Calculations on ordered VBr2.5Cl0.5 (space group P1, no. 1) with HSE06 yield a calculated direct gap Eg^dir of 2.63 eV.